First-principles data

r²SCAN run on monoclinic Al3Se2S2 (C2/m, no. 12) finished: theoretical E_gap = 0.0 eV